According to DFT (LDA), a silicon-for-gallium substitution (site 1 of 3) in In3Ga3P5As in #6 (substitution level 1/6) (remark: doubtful: it includes the strain energy of another functional's geometry) has a substitutional energy of 1.14 eV.